Computed values

| crystal | case | method | remark | avg. bond length (stretching bonds) [angstrom] |
|---|---|---|---|---|
| α-cristobalite SiO2(101) with 4.9 NH2 per nm² | band of the N-H stretch of NH bonded to Hf and Si (one mode per cell) at the reacting site after the step N-H* + HfCl4 → N-HfCl3* + HCl, 1.6 nm² cell | HSE06-D3(BJ) | one of several forms of this termination; the product may have lower forms | 1.023 |